Simulation summary

formula & symmetry & case & method & strain-induced change in total energy [meV atom⁻¹] & half-trace of the in-plane stress tensor (compression negative) [GPa] \\
\hline
NbMoN$_2$ & #164 & +1.5% biaxial strain in the (0001) plane & PET-MAD-S 1.6 (machine-learned potential) & 8.362 & 8.413 \\
CdGa$_2$SnO$_6$ & #164 & -2% biaxial strain in the (0001) plane & CHGNet 0.3.0+D3(BJ) (machine-learned potential) & 6.437 & -4.071 \\
ordered Ge$_{0.5}$Si$_{0.5}$O$_2$ & #65 & +3% biaxial strain in the (001) plane & GGA-PBEsol & 18.34 & 10.88 \\
In$_6$PAs$_5$ & #8 & -3% biaxial strain in the (100) plane & GFN1-xTB (tight binding) & 8.015 & -1.559 \\